Simulation summary

Ba₂FeO₃ (No. 71) | r²SCAN | a-axis length: 3.842 Å | unit-cell parameter b: 4.110 Å | unit-cell parameter c: 13.30 Å | mass density: 5.985 g/cm3 | mean nearest-neighbor separation: 2.238 Å | average distance d_avg from Fe to the 4 nearest atoms: 2.012 Å
Ti₂TaW₅ (No. 12), +1.5% biaxial strain in the (001) plane | AM05 | DOS near EF (about ±0.2 eV): 0.915 states/eV per atom
Cd2ZnS3 (P63mc) | r²SCAN+rVV10 | atomic volume: 23.1 Å³ per atom
SrCa₃Ga₂ (No. 99) | PBEsol (remark: doubtful) | DOS near EF (about ±0.2 eV): 0.743 states/eV per atom
Cd₂SSe (No. 8) | r²SCAN | enthalpy of formation: -0.79 eV/atom
RbSbCl₃F (No. 1) | PBEsol (remark: without LO-TO splitting) | highest phonon wavenumber at q = 0 (without LO–TO splitting): 460 cm^-1
KTlS (No. 156) | PET-OMat-S (machine-learned potential) | frequency of the lowest Γ-point optical mode (negative values denote imaginary frequencies): 76.99 cm^-1
Ca₄Au₂AsP (No. 10) | PET-MAD-S 1.6+D3(BJ) (machine-learned potential) | modulus of rigidity (Hill average): 23.66 GPa | E_VRH: 59.11 GPa | ν (Hill average): 0.249 | longitudinal wave velocity of the polycrystalline aggregate: 3.704 km s⁻¹ | transverse acoustic velocity vT in polycrystalline form: 2.140 km s⁻¹ | Debye temperature (elastic): 237.2 K
RbRhTe₂ (No. 166) | PBEsol | frequency of the lowest Γ-point optical mode (negative values denote imaginary frequencies): 62.95 cm^-1
hexagonal MnCoGe (P63/mmc), +2.4% biaxial strain in the (10-10) plane | HSEsol (remark: without LO-TO splitting) | highest phonon wavenumber at q = 0 (without LO–TO splitting): 273 cm^-1
Ag₈B₃C (No. 221) | mBEEF (remark: doubtful: the cell and its end members may not have kept one structure) | enthalpy of mixing ΔH_mix from the Fm3̄m end members Ag₂B and Ag₂C: -4.117 meV per atom
Rb2SeBr4 (I4/mmm), +1% biaxial strain in the (110) plane | r²SCAN | atomic volume: 38.9 Å³ per atom
Na2HgSe2 (I4/mmm), -0.8% biaxial strain in the (001) plane | evGW0@PBEsol | calculated bandgap: 2.66 eV
OsOI₂ (No. 71) | vdW-DF3-opt2 | DOS near EF (about ±0.2 eV): 0.384 states/eV per atom | average Fermi velocity: 5.725 10⁵ m/s
Rh2PtAl3 (P4/mmm) | PET-OMAD-S (machine-learned potential) (remark: without LO-TO splitting) | highest phonon wavenumber at q = 0 (without LO–TO splitting): 355 cm^-1
HfNbSi2CGe3 (Cm) | HSE06 | DOS near EF (about ±0.2 eV): 0.258 states/eV per atom
W₆IrAl (No. 200) | AM05 | DOS near EF (about ±0.2 eV): 0.834 states/eV per atom
Z phase (TaCrN) | MACE-MPA-0 (machine-learned potential) | frequency of the lowest Γ-point optical mode (negative values denote imaginary frequencies): 74.69 cm^-1
Cs2RbSbF6 (R3) | r²SCAN | one-third of the trace of the high-frequency dielectric tensor: 2.343 | long-wavelength index of refraction (isotropic average): 1.531 | ne − no: -0.014
Co₄Rh (No. 87), +2% biaxial strain in the (001) plane | PBEsol | frequency of the lowest Γ-point optical mode (negative values denote imaginary frequencies): 160.7 cm^-1
Sr₂GaO₄ (No. 139) | PBEsol (remark: doubtful) | bulk resistivity at room temperature: 202.4 uOhm cm
BiSeCl (bismuth selenochloride) (No. 59) | SevenNet-l3i5+D3(BJ) (machine-learned potential) | frequency of the lowest Γ-point optical mode (negative values denote imaginary frequencies): -30.39 cm^-1
Cr₄Se₅S₃ (No. 8) | LDA (remark: doubtful: it includes the strain energy of another functional's geometry) | enthalpy of mixing ΔH_mix from the P63/mmc end members CrS₂ and CrSe₂: 1.031 meV per atom
CdHgSe₂ (No. 8) | r²SCAN | max. Γ phonon freq. (computed cell): 180.9 cm^-1 | enthalpy of mixing ΔH_mix from the P63mc end members CdSe and HgSe: 4.160 meV per atom